Simulation summary

Within DFT (r2SCAN), BaNb2Ni in Cmce (remark: the magnetic order is undecided) is found to have a net moment of 0.0 μB per atom.
YBiIrSe5 in P2_1/m was studied in r2SCAN+rVV10, where its net moment equals 0.0 μB per atom.